{"formula": "reaction Rh(EtCp)(chd)* + O* → Rh(cyclo[C(CHCH3)CHCHCHCH])(chd)* + OH* on Rh(211)", "case": "chd: 1,3-cyclohexadiene", "xc": "optB88-vdW//rev-vdW-DF2", "remark": "the same calculation in rev-vdW-DF2 missed its lab check", "E_act vs. separately adsorbed reactants [eV]": 2.43}
{"formula": "AlH2Cl adsorbed on the Ru (0001) facet", "xc": "r2SCAN+rVV10//rev-vdW-DF2", "remark": "the same calculation in rev-vdW-DF2 missed its lab check on binding energies", "harmonic-oscillator adsorption free energy at 10 Pa, 200 °C [eV]": -2.84, "harmonic-oscillator adsorption free energy at 10 Pa, 300 °C [eV]": -2.59, "harmonic-oscillator adsorption free energy at 10 Pa, 400 °C [eV]": -2.34}
{"formula": "AlN(10-10) passivated with one NH2 group on every outermost Al and one H atom on every outermost N", "case": "band of the antisymmetric N-H stretch of weakly hydrogen-bonded NH2 bonded to Al and Hf (one mode per cell) at the reacting site after the step N-H* + Hf(NEtMe)4 → N-Hf(NEtMe)3* + HNEtMe, 0.9 nm² supercell", "xc": "rev-vdW-DF2", "remark": "the product may have lower forms", "harmonic frequency ω [cm^-1]": 3322}
{"formula": "EtOH adsorbed on bare GaAs(110)", "case": "non-dissociative adsorption, θ = 0.74 nm⁻²", "xc": "RPBE-D3//r2SCAN+rVV10", "remark": "the same calculation in r2SCAN+rVV10 missed its lab check", "energy of adsorption, negative when adsorption is favorable [eV]": -0.81}
{"formula": "gaseous Hacac", "case": "10 Pa in 100 Pa of N2, Hacac: acetylacetone (enol)", "xc": "unimolecular rate theory on r2SCAN-D4//PBE0-D3(BJ)", "remark": "the same calculation in ωB97M-V missed its lab check on main-group rates; faster routes may be missing", "upper bound on the total one-step unimolecular decomposition rate constant, as log10(k/s⁻¹), at 100 °C": -30.5, "upper bound on the total one-step unimolecular decomposition rate constant, as log10(k/s⁻¹), at 200 °C": -20.1, "upper bound on the total one-step unimolecular decomposition rate constant, as log10(k/s⁻¹), at 300 °C": -13.4, "upper bound on the total one-step unimolecular decomposition rate constant, as log10(k/s⁻¹), at 400 °C": -8.6, "temperature where the upper bound to the summed rate of one-step unimolecular decomposition pathways equals 0.01 s⁻¹ [°C]": 615}
{"formula": "monoclinic HfO2", "sg": "P21/c", "case": "Rh on Hf's site, net spin 1 μB at charge -2 and 0 μB at charge -3, in a metastable form at charge -3", "xc": "r2SCAN", "remark": "a lower electronic state was found; one vibration describes it poorly; the host also self-traps holes; such values missed their lab check", "photoluminescence linewidth at 0 K for recombination of a valence-band hole with the defect in charge state -3 [eV]": 0.46}
{"formula": "the reaction SiCl3* → SiCl2* + Cl* on Co/Si-terminated CoSi2(110)", "xc": "optB88-vdW//rev-vdW-DF2", "remark": "the same calculation in rev-vdW-DF2 missed its lab check", "reaction barrier measured from the adsorbed reactant [eV]": 0.17}
{"formula": "Al2 Ti1", "sg": "Cmmm", "case": "migration of a lattice Ti atom into a neighboring V_Ti site, atomic jump of 3.78 Å, displacement (0, -0.31, 0) in units of the cell vectors, b longer than a", "xc": "r2SCAN + a wind-force scattering model", "remark": "this method missed its lab check; may depend on the cell's size; another atom leaves its site on the way; the calculated sign isn't robust; its sign is often wrong in transition metals", "electromigration wind-force coefficient K, Z*_wind × ρ, with j parallel to the jump vector (negative = force in the direction of electron flow) [μΩ·cm]": 37}
{"formula": "amorphous indium gallium zinc oxide with an atomic ratio of In:Ga:Zn = 1:3:2", "case": "O atom (bonded to 1 In, 1 Ga and 2 Zn; 3.06 Å from the defect) at interstitial H (charge -1; as H on metal; nearest metals Zn at 1.6 Å, Ga at 1.8 Å, Zn at 2.8 Å, Zn at 2.9 Å and Ga at 2.9 Å)", "xc": "r2SCAN", "remark": "not checked against measurements; a learned potential made the glass; usually not the lowest form at this charge; without the cell's charged background, about 0.2 eV higher per unit of positive charge; with the core hole its sign may differ", "initial-state oxygen 1s core-electron binding energy minus its mean value in the film without defects [eV]": -0.27, "initial-state O 1s core-level binding energy shift relative to the same atom in the defect-free structure [eV]": -0.20}
{"formula": "In4 Rh2 Zr5", "sg": "Pbam", "case": "r2SCAN cell and atomic positions, with b > a > c", "xc": "LAK + Boltzmann transport with a constant mean free path", "remark": "the same calculation in r2SCAN missed its lab check; so anisotropic that a polycrystal's value can lie far from the mean", "single-band carrier concentration at 295 K from the absolute value of the mean RH [×10²² cm⁻³]": 0.357, "carrier Hall mobility normalised to a mean free path of 1 nm at 295 K [cm²/(V s)]": 4.89}
{"formula": "overlayer of Al2O3 on (001)-oriented In0.5Ga0.5As terminated by cations", "case": "O atom (bonded to 3 Al at 1.78 to 1.83 Å; 2.5 Å from the defect's centre; 2.5 Å into the amorphous Al2O3 from the interface) at an O vacancy (charge 0; 3.3 Å into the amorphous Al2O3 from the interface) in a stack", "xc": "HSE06", "remark": "one small model of the interface; the alloy is an ordered stand-in", "q_IAO(O) in the ground state [e]": -0.90}
{"formula": "B2 LuZn", "sg": "Pm-3m", "case": "at the r2SCAN equilibrium geometry", "xc": "HSE06 + Boltzmann transport with a constant relaxation time", "remark": "the same calculation in r2SCAN missed its lab check on Hall coefficients for a constant mean free path; the mean Hall coefficient's sign depends on the scattering that is assumed", "initial slope dρ_H/dB of the ordinary Hall resistivity at 295 K (negative if electron-like) [×10⁻¹⁰ m³/C]": 0.756}
{"formula": "α-Al2O3", "sg": "R-3c", "case": "C on Al's site next to N on O's site, charge +1, spin 1/2, about C1 symmetry", "xc": "r2SCAN on HSE06 geometries", "remark": "this charge is never the stable one", "total spin population on the Al atoms [electrons]": 0.00, "total spin population on the C atoms [electrons]": 0.01, "total spin population on the N atoms [electrons]": 0.58, "total spin population on the O atoms [electrons]": 0.42}
{"formula": "Cu1 Pt7", "sg": "Fm-3m", "case": "single-crystalline, specularity parameter p = 0, average over crystal orientations", "xc": "PBEsol + a Boltzmann size-effect model", "remark": "not checked against measurements; its bulk resistivity comes from a calculation that missed its lab check", "square-wire resistivity at 295 K and 5 nm linewidth [μΩ·cm]": 18.2, "square-wire resistivity at 295 K and 10 nm linewidth [μΩ·cm]": 13.1, "square-wire resistivity at 295 K and 20 nm linewidth [μΩ·cm]": 10.5, "square-wire resistivity at 295 K and 50 nm linewidth [μΩ·cm]": 8.95}
{"formula": "gas-phase reaction Nb(OH)5 → Nb(OH)4 + OH", "xc": "a collision-limit estimate on r2SCAN-D4//PBE0-D3(BJ)", "remark": "not checked against measurements", "log10 k∞ (s⁻¹), upper bound, 200 °C": -27.7, "log10 k∞ (s⁻¹), upper bound, 300 °C": -19.7, "log10 k∞ (s⁻¹), upper bound, 400 °C": -14.1}
{"formula": "c-indium oxide", "case": "In monovacancy, charge 0, spin 1/2, on the In site with 6 O at a mean 2.19 Å, about C2 symmetry, nucleus: In with 5 O at 2.05 to 2.21 Å, 3.16 Å from the atom with the most spin, mean of 2 alike", "xc": "DD-PBE0 on HSE06 geometries", "integrated spin magnetization in the atom's Voronoi volume [electrons]": 0.000}
{"formula": "rutile polymorph of TiO2", "case": "(110) epilayer, biaxial strain -0.5%, SG Imma", "xc": "DD-PBE0 on r2SCAN+rVV10 geometries", "remark": "not checked against measurements; its symmetry isn't settled", "computed band gap [eV]": 3.02}
{"formula": "otherwise H-covered 3C-SiC(001)-2×1", "case": "band of the bend of SiH bonded to two C and Si (the lower in wavenumber of 2 such; one mode per cell) at the reacting site after the step C2H2(g) → C2H2* (at the two atoms of one dimer (bare Si and bare Si)), 1.5 nm² supercell", "xc": "r2SCAN+rVV10", "remark": "the product may have lower forms; less sure, as it couples to atoms that were held", "harmonic frequency ω [cm^-1]": 665, "harmonic vibrational frequency upon H-to-D isotopic substitution [cm^-1]": 505}
{"formula": "Cu(111) (clean surface)", "case": "F atom (bonded to 3 Cu of the surface; one of 3 alike) of reacted BrF3 (split into Br (on Cu) and 3 × F (on Cu)), surface concentration Γ = 1.14 nm⁻²", "xc": "r2SCAN+rVV10", "remark": "other products may be lower", "minimum adsorbate–substrate bond length d(F–Cu) [Å]": 2.02, "distance from F to the farthest surface Cu atom bonded to it [Å]": 2.11, "perpendicular height above the outermost heavy atom of the adsorbate-free substrate [Å]": 1.4}
{"formula": "(0001) face of beta-Si3N4 bearing 6.0 NH2 and 6.0 NH species per square nanometre", "case": "Ta atom (in Cl3H2NTa; bonded to N and 3 Cl, and to N of the surface) of the adsorbed product of the step N-TaCl4* + NH3 → N-TaCl3(NH2)* + HCl (earlier: TaCl5 binds at N-H and loses Cl as HCl), surface concentration Γ = 0.67 nm⁻²", "xc": "HSE06 ΔSCF on r2SCAN+rVV10 geometries", "remark": "not checked against measurements; the product may have lower forms; less sure for a transition metal in a compound", "shift in Ta 4f7/2 core ionisation energy relative to tantalum attached to 5 Cl in TaCl5 gas [eV]": -4.75}
{"formula": "H-adsorbed diamond(100) (θ = 11.9 H/nm², clean starting surface: 2×1, symmetric dimers)", "case": "removal of one surface atom as CH4(g), surface unit cell of 1.01 nm²", "xc": "rev-vdW-DF2//r2SCAN+rVV10", "remark": "not checked against measurements; an upper bound; r2SCAN+rVV10's magnetism here may be an artefact", "E_removal (easiest site found, any ligands from the surface) [eV]": 8.75}
{"formula": "W", "sg": "Im-3m", "case": "S trapped at a vacancy, vacancies in equilibrium, under 1 bar each of H2S and H2, if no compound forms", "xc": "r2SCAN+rVV10 on rescaled r2SCAN geometries", "remark": "not checked against measurements", "log10 of the sulfur solubility (atoms per host atom) at 100 °C": -37.2, "log10 of the sulfur solubility (atoms per host atom) at 400 °C": -21.2, "log10 of the sulfur solubility (atoms per host atom) at 800 °C": -13.6}
{"formula": "zincblende Ge0.5Si0.5", "case": "Cd-on-Si substitution", "xc": "r2SCAN with HSE06 band edges", "remark": "a charge may not be stable", "ε(−1/−2) − Ev [eV]": 0.81, "Ec − ε(−1/−2) [eV]": 0.28}
{"formula": "the gas-phase protolysis CuCl + HCOOH → Cu(HCOO) + HCl", "xc": "collision-limit rate theory on ωB97M-V//ωB97X-D3(BJ)", "remark": "this method missed its lab check on rates; no saddle was found, and the real rate may be far lower; the pair may be trapped as a complex", "log₁₀ of the upper-bound fraction of reactive collisions at 100 °C (infinite-pressure limit)": -6.4, "log₁₀ of the upper-bound fraction of reactive collisions at 200 °C (infinite-pressure limit)": -5.2, "log₁₀ of the upper-bound fraction of reactive collisions at 300 °C (infinite-pressure limit)": -4.3, "log₁₀ of the upper-bound fraction of reactive collisions at 400 °C (infinite-pressure limit)": -3.7}
{"formula": "C adatom layer on the (211) face of iridium", "case": "1.09 nm² surface supercell", "xc": "RPBE//rev-vdW-DF2", "remark": "the surface itself rearranges; may be far too high, as forms that rebuild the surface were set aside", "mean formation energy per adsorbate at 11.0 per nm², against CH4(g) and H2(g) [eV]": 2.16, "mean formation energy per adsorbate at 14.6 per nm², against CH4(g) and H2(g) [eV]": 2.47}
{"formula": "MoOBr2 adsorbed on the Mo (110) facet", "xc": "optB88-vdW//rev-vdW-DF2", "remark": "the same calculation in rev-vdW-DF2 missed its lab check on binding energies; some starts fell apart, so it may be short-lived", "harmonic-oscillator adsorption free energy at 10 Pa, 200 °C [eV]": -3.69, "harmonic-oscillator adsorption free energy at 10 Pa, 300 °C [eV]": -3.40, "harmonic-oscillator adsorption free energy at 10 Pa, 400 °C [eV]": -3.11}
{"formula": "MoO2Cl2 on clean In0.5Ga0.5As(110)", "case": "non-dissociative adsorption, θ = 0.69 nm⁻²", "xc": "HSE06-D3//r2SCAN+rVV10", "remark": "the same calculation in r2SCAN+rVV10 missed its lab check; the alloy is an ordered stand-in", "energy of adsorption, negative when adsorption is favorable [eV]": -1.78}
{"formula": "layered hexagonal (held flat) GaN with La on 33.3% of the cation sites", "case": "clamped to the wurtzite phase's (0001) plane at +3% biaxial strain, one quasi-random Ga32La16N48 cell", "xc": "LDA", "remark": "not checked against measurements", "unit-cell parameter a [Å]": 3.496, "c-axis lattice constant [Å]": 5.398}
{"formula": "amorphous InGaZnO4", "case": "O atom (neighbours Ga at 1.82 Å (which has 4 O), In at 2.10 Å (4 O), In at 2.11 Å (6 O)), defect-free, quenched sample 7", "xc": "r2SCAN", "remark": "not checked against measurements; a learned potential made the glass", "initial-state oxygen 1s core-electron binding energy minus its mean value in the film without defects [eV]": -0.34}
{"formula": "WSi2 (C11b), (114)[1-10] symmetric tilt GB, S on Si site", "case": "most energetically favourable site, 1 impurity atom per 0.82 nm²", "xc": "r2SCAN", "nearest W neighbor distance of the S solute [Å]": 2.30, "nearest Si neighbor distance of the S solute [Å]": 2.41, "QTAIM charge of the S solute [e]": -0.99, "Voronoi polyhedral volume of the S solute atom [Å3]": 15.1}
{"formula": "gaseous ZrCl2(OtBu)", "case": "name: (tert-butoxo)dichlorozirconium", "xc": "ωB97M-V//ωB97X-D3(BJ)", "weight of Zr-centered 4d orbitals in the relaxed anion's excess-electron orbital [%]": 59, "weight of Zr-centered 5s orbitals in the relaxed anion's excess-electron orbital [%]": 37, "excess-electron orbital RMS radius (optimised anion) [Å]": 2.0}
{"formula": "reaction SnCl2(AsH3)(g) + e⁻ → SnCl2⁻(g) + AsH3⁺(g) + e⁻", "xc": "CCSD(T)//ωB97X-D3(BJ)", "remark": "not checked against measurements", "thermodynamic threshold (T = 0 K) [eV]": 8.42}